Calculated properties

crystal	symmetry	system	functional	remark	result
non-crystalline Hf2Si2O5N2	-	one triplet O2 molecule	transition-state theory on rev-vdW-DF2 on r2SCAN+rVV10 geometries	not checked against measurements; a learned potential made the glass; the search can miss sites where the gas takes an electron or reacts; for the intact gas, which may also react with the glass; may be too low, as a cell with no path isn't counted; uncertain by an order of magnitude or more; a real film may be far more permeable; in some cells what the saddle joins is unconfirmed, or the gas is partly an ion, which semilocal DFT favours, or some of the gas's spin passes to the glass, or the top is approximate, as no saddle converged	median log10 gas permeability over 4 cells (mol·m⁻¹·s⁻¹·Pa⁻¹, dilute limit, 25 °C) -55.4; median log10 gas permeability over 4 cells (mol·m⁻¹·s⁻¹·Pa⁻¹, dilute limit, 200 °C) -40.8; median log10 gas permeability over 4 cells (mol·m⁻¹·s⁻¹·Pa⁻¹, dilute limit, 400 °C) -33.4; median log10 gas permeability over 4 cells (mol·m⁻¹·s⁻¹·Pa⁻¹, dilute limit, 900 °C) -25.7
interphase-boundary diffusion of Cu along coincidence-matched Rh(111)/O-terminated α-quartz SiO2(0001)	-	lattices matched 13:4 by surface cells, in-plane rotation 13.9°, SiO2 lattice strained to fit by -1.5% and -1.5%	DFT-r2SCAN	this method missed its lab check; an idealized interface	energy of substitutional Cu above the most favourable Cu configuration there 0.00 eV; relative stability of the Cu_Rh–V_Rh pair (energy above the most stable Cu state there) 0.36 eV; energy of the Cu interstitial/interstitialcy relative to the lowest-energy Cu configuration there 0.16 eV
the reaction SiH3N(CH3)2* → N(CH3)2* + SiH3* on Si-terminated PtSi(011) (axes b < a < c) precovered with 5.1 F per nm²	-	1.58 nm² cell	r2SCAN+rVV10//rev-vdW-DF2	the same calculation in rev-vdW-DF2 missed its lab check on clean surfaces' barriers; the surface itself rearranges; the layer rearranges into a higher form than its reference, and a lower one may exist	forward activation barrier from the adsorbed reactant 0.89 eV
the aqueous oxidation of the Si-H bond of Si(OSiH3)2(SiH3)-H (a cluster model of silicon's native oxide) by H2O2 with HF	-	3 further explicit waters, etchant at 1 mol/L, its parts already together, multistep oxidation	PBE0-D3(BJ)/SMD//B3LYP-D4	this method missed its lab check; in ωB97M-V/SMD it lies below a neighboring minimum, so is no barrier from that side	free energy of TS1 (Si–O formation with H transfer) relative to the isolated reactants at 25 °C 64.9 kJ mol⁻¹
amorphous Ga2O3 (a-Ga2O3)	-	Ga atom (bonded to 5 O; 3.27 Å from the defect) at interstitial H (charge -1; as H on metal; nearest metals Ga at 1.5 Å, Ga at 2.4 Å, Ga at 3.1 Å, Ga at 3.2 Å and Ga at 3.3 Å)	HSE06 on r2SCAN geometries	such values missed their lab check; a learned potential made the glass; usually not the lowest form at this charge	C_Q (e²qQ/h) of ⁷¹Ga 8.0 MHz
diamond-cubic germanium	No. 227	nitrogen at a substitutional site neighboring an oxygen interstitial defect, spin-polarized, total moment 0 μB at charge state +1 and 1 μB at charge state 0	DFT-HSE06	such energies were too low in their lab check	classical (Franck-Condon) emission energy for radiative electron capture at charge +1 0.36 eV; Franck-Condon photoionization energy for hole release from charge +1 0.43 eV
RuCl2(CO)3 adsorbed on Ru/Si-terminated CsCl-type RuSi(110) precovered with 16.5 Ru per nm²	-	0.97 nm² cell	rev-vdW-DF2	the program warned about an electronic state; an adsorbed state may be short-lived; it may split as it lands	adsorbate net charge from Bader charge analysis -1.53 e; adsorbate-induced work function change 0.18 eV; upper end of the adsorbate's harmonic vibrational spectrum 2006 cm⁻¹
HfO2	Pca21	W on Hf's site, net spin 1 μB at charge -5 and 0 μB at charge -6	DFT-HSE06	one charge is never the lowest (negative U); the same atoms are lower as another defect; an unsure charge correction; such energies were too low in their lab check	vertical photoionization energy for electron emission from charge state -6 1.44 eV; photon energy of vertical emission on hole capture at charge -6, if radiative 4.65 eV
the reaction chd* → cyclo[CH2CHCHCHCHCH]* + H* on Mo(110) precovered with 1.1 PhMe per nm²	-	1.75 nm² cell, chd: 1,3-cyclohexadiene	optB88-vdW//rev-vdW-DF2	the same calculation in rev-vdW-DF2 missed its lab check on clean surfaces' barriers; the clean surface's cell may differ in width	difference in gas-referenced transition-state energy between the covered and clean surfaces (covered − clean) 0.06 eV
InGaZnO4 (indium gallium zinc oxide)	No. 10	lithium on the zinc site neighboring nitrogen on the oxygen site, ordered cation arrangement, at the O site with 2 Ga and 2 Zn nearest neighbours, mean distance 2.03 Å, net magnetization 2 μB in charge state +2 and 1 μB in charge state +1, metastable structure in charge state +2	DD-r2SCAN	one charge is never the lowest (negative U)	mass-weighted atomic displacement between the relaxed +2 and +1 charge states 4.64 amu^½ Å; largest single-atom relaxation between charge states +2 and +1 0.39 Å
wurtzite AlN	P63mc	Ge on Al's site next to a vacancy of N, net spin 0 μB at charge 0 and 1 μB at charge -1, in a metastable form at charge 0	HISS	one charge is never the lowest (negative U); such barriers missed their lab check, and real ones can be far lower	Marcus barrier for conduction-band electron capture by the 0 charge state 0.06 eV
amorphous ternary oxide containing indium and gallium in a mole ratio of 1 to 1	-	O atom (bonded to 3 In and 1 Ga; 3.18 Å from the defect) at an O vacancy holding two H (charge 0; as two H on metals; the missing O was bonded to 2 In and 2 Ga; nearest metals Ga at 2.2 Å, Ga at 2.2 Å, In at 2.3 Å, In at 2.8 Å and In at 3.4 Å)	DFT-r2SCAN	not checked against measurements; a learned potential made the glass; with the core hole its sign may differ	O 1s binding energy shift without final-state effects, relative to the O average in the defect-free film 0.15 eV; defect-induced initial-state shift in the O 1s binding energy of the same atom -0.04 eV